Relaxed structures from a DFT study of gaseous V(NtBu)F3; name: (tert-butylimido)trifluorovanadium

They can include metastable forms and fragments. An ion may have rearranged or come apart. Learned potentials proposed many of the starting structures.

The neutral form of V(NtBu)F3 (4 C, 3 F, 9 H, 1 N and 1 V atoms, singlet), relaxed in ωB97X-D3(BJ):
18
pbc="F F F"
V -0.686 2.419 0.462
C -1.092 -1.325 0.204
C 0.131 -0.446 -0.083
C 1.3 -0.795 0.847
C 0.548 -0.534 -1.557
N -0.247 0.928 0.184
H -1.934 -1.043 -0.445
H -0.843 -2.381 0.017
H -1.41 -1.218 1.252
H 2.156 -0.13 0.662
H 1.001 -0.693 1.901
H 1.617 -1.834 0.671
H -0.283 -0.237 -2.214
H 1.404 0.126 -1.759
H 0.836 -1.568 -1.8
F -2.286 2.369 1.151
F -0.677 3.256 -1.066
F 0.465 3.106 1.574

The cation of V(NtBu)F3 (4 C, 3 F, 9 H, 1 N and 1 V atoms, charge +1, doublet), relaxed in ωB97X-D3(BJ):
18
pbc="F F F"
V 0.078 2.477 1.044
C -1.458 -0.97 -0.037
C -0.031 -0.403 -0.256
C 1.013 -1.191 0.634
C 0.402 -0.416 -1.742
N 0.013 0.886 0.227
H -2.187 -0.42 -0.648
H -1.447 -2.022 -0.355
H -1.749 -0.919 1.022
H 2.023 -0.777 0.511
H 0.716 -1.175 1.691
H 0.99 -2.225 0.26
H -0.31 0.154 -2.354
H 1.412 -0.003 -1.867
H 0.402 -1.463 -2.079
F -0.602 3.561 -0.047
F 1.665 2.618 1.592
F -0.931 2.287 2.404

The anion of V(NtBu)F3 (4 C, 3 F, 9 H, 1 N and 1 V atoms, charge -1, doublet), relaxed in ωB97X-D3(BJ):
18
pbc="F F F"
V -0.606 2.384 0.398
C -1.059 -1.107 0.43
C 0.258 -0.409 0.052
C 1.442 -1.138 0.712
C 0.432 -0.412 -1.476
N 0.225 0.956 0.524
H -1.912 -0.567 -0.008
H -1.072 -2.155 0.079
H -1.189 -1.098 1.524
H 2.386 -0.63 0.459
H 1.331 -1.122 1.808
H 1.504 -2.189 0.377
H -0.393 0.139 -1.952
H 1.369 0.1 -1.75
H 0.46 -1.442 -1.875
F -2.399 2.062 0.695
F -0.762 2.834 -1.385
F -0.016 3.792 1.389

The neutral form of V(NtBu)F2 (4 C, 2 F, 9 H, 1 N and 1 V atoms, doublet), relaxed in ωB97X-D3(BJ):
17
pbc="F F F"
V -0.824 2.552 0.573
C -1.15 -1.176 -0.277
C 0.088 -0.294 -0.071
C 0.917 -0.789 1.123
C 0.946 -0.244 -1.342
N -0.35 1.052 0.234
H -1.759 -0.798 -1.112
H -0.848 -2.211 -0.507
H -1.773 -1.185 0.63
H 1.789 -0.138 1.286
H 0.308 -0.796 2.041
H 1.274 -1.813 0.934
H 0.359 0.145 -2.189
H 1.817 0.412 -1.194
H 1.303 -1.253 -1.602
F 0.372 3.823 0.263
F -2.469 2.712 1.211

The cation of V(NtBu)F2 (4 C, 2 F, 9 H, 1 N and 1 V atoms, charge +1, singlet), relaxed in ωB97X-D3(BJ):
17
pbc="F F F"
V -0.507 2.661 0.26
C -1.222 -0.932 0.182
C 0.122 -0.26 -0.134
C 1.203 -0.587 0.902
C 0.584 -0.544 -1.572
N -0.117 1.183 -0.067
H -1.997 -0.638 -0.541
H -1.084 -2.021 0.12
H -1.561 -0.686 1.199
H 2.145 -0.065 0.676
H 0.876 -0.321 1.917
H 1.394 -1.67 0.874
H -0.188 -0.268 -2.304
H 1.52 -0.015 -1.805
H 0.771 -1.624 -1.659
F 0.268 3.051 1.727
F -2.209 2.736 0.225

The anion of V(NtBu)F2 (4 C, 2 F, 9 H, 1 N and 1 V atoms, charge -1, triplet), relaxed in ωB97X-D3(BJ):
17
pbc="F F F"
V -0.794 2.611 0.576
C -1.15 -1.181 -0.309
C 0.095 -0.306 -0.07
C 0.897 -0.878 1.115
C 0.977 -0.326 -1.335
N -0.312 1.034 0.218
H -1.735 -0.775 -1.15
H -0.881 -2.23 -0.535
H -1.792 -1.165 0.587
H 1.783 -0.25 1.301
H 0.277 -0.859 2.026
H 1.229 -1.917 0.93
H 0.414 0.088 -2.187
H 1.864 0.309 -1.179
H 1.312 -1.349 -1.591
F -1.161 3.918 -0.703
F -1.024 3.276 2.304
